Computed values

formula, space group, theory, result
Sn3PSe2, I4/mmm, r2SCAN+rVV10, closest Sn–P contact distance 2.76 Å; closest Sn–Se contact distance 2.90 Å
Pd2AgGa6, C2/m, DFT (r2SCAN), color coordinate L* 84; color coordinate a* -1; CIELAB b* -2; CIELAB chroma C* 2
Ca4Pd2Al3, C2/m, DFT (r2SCAN), elastic stiffness C11 49.4 GPa; elastic stiffness C12 42.0 GPa; elastic stiffness C13 20.6 GPa; elastic stiffness C22 73.5 GPa; elastic stiffness C23 39.6 GPa; elastic stiffness C33 62.1 GPa
Co2Ni3Ir, Cmmm, DFT (r2SCAN), bulk modulus B0 233 GPa